| Formula | Case | Theory | Remark | Isotropic hyperfine parameter a for ¹⁷O [MHz] | Anisotropic ¹⁷O hyperfine coupling constant b (A∥ = a + 2b) [MHz] |
|---|---|---|---|---|---|
| α-Al2O3 | Si_Al-Zn_Al associate, charge -1, spin 1/2, about C1 symmetry, nucleus: O with 3 Al at 1.80 to 1.91 Å, 2.3 Å from the atom with the most spin | r²SCAN on HSE06 geometries | this charge is never the stable one; in a test radical the isotropic part was over 25% off the all-electron value | -103 | -11.7 |